Calculated properties

Calculations on hexagonal CsPt<sub>2</sub>(11-21) in P6/mmm (another termination) with GGA-PBE yield a surface energy of 0.6 J/m².